Calculated properties

- gas-phase dissociative ionization e⁻ + c-C4F6 → C4F5⁺ (SMILES F[C]1C(F)=C(F)C1(F)F) + F + 2 e⁻, parent molecule: hexafluorocyclobutene: PBE0-D3(BJ)//ωB97X-D3(BJ) 0 K thermochemical threshold energy 12.90 eV
- Si(100)-(2×1), with one H on each dimer atom, then modified (H replaced by Cl: 5.1 per nm²), recoil ejection of SiCl from the surface, kick along the outward normal to the group SiCl as a whole, which has 3 Si-Si bonds to the surface and whose Si lies 1.93 Å below the highest atom, 1.18 nm² cell at 0 K, one trajectory after a recoil of 9.554 eV: r2SCAN molecular dynamics vertical displacement of SiCl at 9.71 fs 0.51 angstrom, vertical displacement of SiCl at 20.17 fs 1.01 angstrom, vertical displacement of SiCl at 33.78 fs 1.55 angstrom, vertical displacement of SiCl at 49.14 fs 2.03 angstrom, vertical displacement of SiCl at 68.94 fs 2.54 angstrom, vertical displacement of SiCl at 93.14 fs 3.04 angstrom
- the gas-phase dissociation CH⁺ → C⁺ + H: ωB97M-V//ωB97X-D3(BJ) (remark: not checked against measurements) dissociation energy at 0 K 4.10 eV
- aqueous Si–O hydrolysis (cluster: Si(OSiH3)2Cl-OSiH3, model for: SiO2, reagent: H2O, assisting species: H3PO4), 3 further explicit waters, etchant at 1 mol/L, associative path: ωB97M-V/SMD//B3LYP-D4 (remark: this method missed its lab check) gas-phase electronic term ΔE‡_gas of the Gibbs energy of activation at 25 °C -7.1 kJ/mol, ΔΔG‡_solv (continuum model, 25 °C) 16.9 kJ/mol, ZPE contribution to ΔG‡ at 25 °C 3.6 kJ/mol, thermal enthalpy contribution to the Gibbs free energy of activation at 25 °C -6.0 kJ/mol, entropy term (-TΔS) of the free energy barrier at 25 °C 75.2 kJ/mol
- initially clean, siloxane-terminated α-quartz SiO2(0001) surface after adsorption of 7.0 HCl molecules per nm², removal of one surface atom as SiCl4(g), 1.44 nm² cell: RPBE//r2SCAN+rVV10 (remark: not checked against measurements; a rebuilt layer, which a real surface needn't reach; an upper bound) ΔE_removal at the most favorable site found, with any ligands drawn from the surface 1.64 eV
- gaseous SiMe(OEt), name: ethoxo(methyl)silicon: ωB97M-V without VV10//ωB97X-D3(BJ) (remark: not checked against measurements) mean electronic polarisability at zero frequency 11.5 Å3
- the gas-phase ion-pair formation e⁻ + SnCl4(NMe3) → SnCl3(NMe3)⁺ + Cl⁻ + e⁻: ωB97M-V//ωB97X-D3(BJ) (remark: not checked against measurements) 0 K thermochemical threshold energy 6.29 eV
- gas-phase reaction MgMeCl → MgCl + Me: r2SCAN-D4//PBE0-D3(BJ) (remark: not checked against measurements) bond dissociation enthalpy, ΔH_298 242.9 kJ/mol